Simulation summary

[r²SCAN+SOC] Zr2Ta2AlC3 (P3m1), neutral Ta-on-Zr antisite (site 2 of 4), 48-atom cell, from the pure elements: ΔE_f = 0.2 eV
[DFT-r2SCAN] Ra2MgF6 (I4/mmm), (100) surface, 6.1 Å film: ionization energy = 7.6 eV
[SevenNet-0 (machine-learned potential)] Pt2NiCuAl6 (P3m1): heat of formation = -0.7 eV atom⁻¹
[HISS] Ca2Ag4ZnGa3 (P-4m2), neutral vacancy on the calcium sublattice, 30-atom supercell: electronic density of states near the Fermi level (within about 0.4 eV) = 0.378 states/eV per atom
[DFT-r2SCAN] NbPt3, thin film exposing the (100) face, approx. thickness 9 Å, Ni instead of the outermost Pt: electronic density of states near the Fermi level (within about 0.2 eV) = 0.661 states/eV per atom
[DFT-PBEsol] V2MoIr (Fm-3m), Sn substituting for V, 1 in 16: electronic density of states near the Fermi level (within about 0.4 eV) = 1.047 states/eV per atom
[DFT-PBEsol] Ba4Sr3MgSi4 (Pm): transverse sound velocity v_t of the polycrystalline aggregate = 2.055 km s⁻¹, Debye temperature Θ_D from the average sound velocity = 213.1 K
[PET-OMAD-S (machine-learned potential)] ZrIBr2 (Cmcm), sulfur at the bromine position, 1/16 substitution (remark: doubtful: it includes the strain energy of another functional's geometry): substitution energy = 0.1 eV